Within ωB97M-V/SMD//B3LYP-D4 with no outer waters, [Ni(C₃H₃O₄)(H₂O)₄]⁺ dissolved in water (octahedral, triplet, ligand bound by 2 carboxyl O, protonated at carboxyl O; ligand, in any protonation state: malonate) is found to have a Wiberg bond order, Ni–carboxyl O (minimum) of 0.16, a largest nickel–carboxyl oxygen Wiberg bond order of 0.21, a lowest Ni–O(H2O) WBI of 0.15 and a max Wiberg BO for Ni–aqua bonds of 0.16.
[Ni(C₁₀H₁₂N₂O₈)(H₂O)]2- in aqueous media (octahedral, triplet, ligand bound by 2 amine N and 3 carboxyl O; ligand, in any protonation state: ethylenediaminetetraacetate) was studied in ωB97M-V/SMD//B3LYP-D4 with no outer waters (remark: a species may have a lower form), where its Wiberg bond order, Ni–carboxyl O (minimum) equals 0.17, its largest nickel–carboxyl oxygen Wiberg bond order equals 0.18, its lowest Wiberg bond order from Ni to the ligand's amine N equals 0.17, its highest Wiberg bond order from Ni to the ligand's amine N equals 0.19 and its Wiberg index of the nickel–water bond equals 0.17.
Within ωB97M-V/SMD//B3LYP-D4 with no outer waters, aqueous [Ni(C6H6NO6)(H2O)2]⁻ (octahedral, triplet, ligand bound by 1 amine N and 3 carboxyl O; ligand, in any protonation state: nitrilotriacetate) is found to have a Wiberg bond order, Ni–carboxyl O (minimum) of 0.18, a largest nickel–carboxyl oxygen Wiberg bond order of 0.20, a Wiberg bond index between Ni and the amine N of the ligand of 0.19, a lowest Ni–O(H2O) WBI of 0.14 and a max Wiberg BO for Ni–aqua bonds of 0.15.